tetragonal Ni12Ge3Se2 (I-4m2, no. 119), (001) surface plane, ISPIN = 1 by r2SCAN+rVV10 => work function 4.30 eV
Nb6SiS14 (P1) by r2SCAN+rVV10 => volume per atom 19.8 A^3/atom
monoclinic Bi8Ag7As9 (P2_1/m, no. 11) by r2SCAN+rVV10 => D_calc 8.81 g cm⁻³, energy above the lowest-energy combination of other phases 38 meV atom⁻¹, E_coh per atom 2.91 eV per atom, total DOS at the Fermi energy 0.16 per eV per atom
HfCu6Zn2Ga4 (Immm), (001) surface by DFT (r2SCAN) (remark: on the HfCu2Ga2 side of (001), N next to Hf, H to Cu and Hf) => r2SCAN activation energy for dissociation of adsorbed NH3 0.92 eV, NH3 dissociation TS energy (r2SCAN) -0.41 eV
rhombohedral HfLu2O4S (R-3m, no. 166) by DFT (r2SCAN) => energy above the lowest-energy combination of other phases 49 meV atom⁻¹
tetragonal Al7Ru5Mo (P4/nmm, no. 129) by DFT (r2SCAN) => signed spin polarisation of the current (majority +, minority −) 0.00 %, lowest Drude plasma frequency in any crystal direction 0.83 eV, largest plasma energy ħω_p along any direction 4.74 eV, resistivity–MFP product 17.7 10⁻¹⁶ Ω m², resistivity–mean free path product along the most favorable axis 12.1 10⁻¹⁶ Ω m², product of bulk resistivity and mean free path along the least favourable axis 252.1 10⁻¹⁶ Ω m²
monoclinic Na6CrO8 (P2_1/c, no. 14) by DFT (r2SCAN) => volume per atom 13.3 A^3/atom
Hf3Os2Sn2 (I4/mmm) by DFT (r2SCAN) => D_calc 13.45 g cm⁻³, energy above the lowest-energy combination of other phases 144 meV atom⁻¹, E_coh per atom 6.39 eV per atom, total DOS at the Fermi energy 0.62 per eV per atom
hexagonal Ru14B9 (P-6, no. 174), (0001) surface plane by DFT (r2SCAN) => surface energy γ 2.59 J/m²
CdBeTe2 (Pmc21) by a search for surface states (r2SCAN+rVV10) (remark: may differ on a face or cut of like energy) => calculated band gap narrowing due to unoccupied surface states 0.00 eV, calculated extension of filled surface states into the gap from the valence band edge 0.00 eV, calculated total extent of surface states into the band gap 0.00 eV
tetragonal Hg8Mg2SeS9 (P-4m2, no. 115) by DFT (r2SCAN) => electronic part of the relative permittivity at the r²SCAN level 8.91
orthorhombic VNiCuO4 (Cmcm, no. 63) by r2SCAN+rVV10 => largest atomic magnetic moment 1.60 Bohr magnetons, magnetic polarization J 0.00 T, min(E_non-FM) − EFM -7 meV per magnetic atom